DFT results

At the hybrid DFT (HSE06) level, Ag2CdPbTe4 in I-42m shows a ΔH_f of -0.26 eV/atom.
At the HISS level, Se4Sn2Te2Ti in C2/m (at 1.5 GPa) shows a DOS near E_F (about ±0.2 eV) of 0.253 states/eV per atom.
At the DFT (PBEsol) level, ScZn2 in Fd-3m shows an electrical resistivity at 300 K of 33.8 uOhm cm.
At the hybrid DFT (HSE06) level, CdLi2SnTe4 in I-42m shows a V/N of 32.9 Å³/atom.
According to MACE-MPA-0 (machine-learned potential), GeTi in P213 (on the lattice of CrGe) (remark: without LO-TO splitting) has a highest phonon wavenumber at q = 0 (without LO–TO splitting) of 389 1/cm.
At the DFT (r2SCAN) level, F6MoSr in I4/m (+2% uniaxial strain along [110], other dimensions held) shows a largest single-site spin moment (m_max) of 1.286 Bohr magnetons, an energy relative to the unstrained structure of 3.030 meV per atom and a uniaxial stress (+ tensile, − compressive) of 2.160 GPa.
At the hybrid DFT (HSE06) level, ordered CdS0.25Te0.75 in Amm2 shows a calculated min. direct gap of 1.079 eV.
At the DFT (PBEsol) level, Ag2CuRu in P4mm (remark: without LO-TO splitting) shows a highest phonon wavenumber at q = 0 (without LO–TO splitting) of 231 1/cm.